Simulation summary

α-cristobalite SiO2(101) with 4.9 single silanols per nm², reaction O-SnMe(NMe2)2* + NH3 → O-SnMe(NH2)(NMe2)* + HNMe2 (co-reactant's ligand exchange; following O-H* + SnMe(NMe2)3 → O-SnMe(NMe2)2* + HNMe2; the grafted Sn is bonded to one O of the surface), 1.63 nm² cell by RPBE//r2SCAN+rVV10 (remark: not checked against measurements) → reactant adsorption energy (negative if bound) -0.36 eV, energy of the separated products relative to the separated reactants -0.29 eV, ΔE from infinitely separated reactants to infinitely separated products for the best of the sites tested -0.33 eV, reaction energy ΔE from non-interacting reactants to adsorbed products, desorption not included -0.11 eV, volatile by-product desorption energy -0.18 eV
Si(100)-(2×1) with H-Si-Si-H surface dimers, reaction Si-H* + VCl4 → Si-VCl3* + HCl (ligand exchange on a hydrogen-ended surface), 1.18 nm² cell by r2SCAN+rVV10 (remark: not checked against measurements) → adsorption energy before reaction (negative if bound) -0.39 eV, overall reaction energy, from separated reactants to separated products 0.64 eV, product-complex energy relative to the separated reactants (products adsorbed, not yet desorbed) 0.47 eV, energy of desorption of the gaseous product 0.17 eV